compound	symmetry	method	shear modulus of elasticity [GPa]	Young's modulus of elasticity [GPa]
triclinic Sc15In16ZrS48	No. 1	r²SCAN+rVV10	19	50
Hf2BeB3	Pmm2	r2SCAN	217	491
Tm3Sb	P42/n	r2SCAN	34	87
half-Heusler yttrium platinum antimonide	-	r2SCAN	53	136